Computed values

arsenic-doped γ-InSe, R3m, with As substituting for 2% of the Se atoms (3.4×10²⁰ /cm³), bulk layered, fixed cell of the undoped crystal (r2SCAN+rVV10), periodic neutral dopants, lower-half site (along z) with 3 In nearest neighbors, 3m site, SOC excluded; TASK on r2SCAN+rVV10 geometries (remark: not checked against measurements; another form is close in energy, and other methods may prefer it); impurity potential seen by holes 0.27 eV from EV at a crystal momentum transfer of 0.62 Å⁻¹ (rms matrix element × V_cell): 280 eV Å³